r2SCAN meta-GGA run on MnFeN2 (I-42d, no. 122) finished: bulk elastic modulus = 165 GPa